DFT results

crystal  case  functional  maximum eigenvalue of the atom's 3×3 on-site Hessian block (all other atoms frozen) [eV/Å²]  on-site force constant along the intermediate principal axis (all other atoms fixed) [eV/Å²]  on-site IFC (softest axis, other atoms fixed) [eV/Å²]
wurtzite GaN  Be<sub>Ga</sub>–B<sub>Ga</sub>, charge 0, Cs symmetry, atom: the defect's Be, with 3 N as neighbours  r²SCAN  15.4  14.5  7.50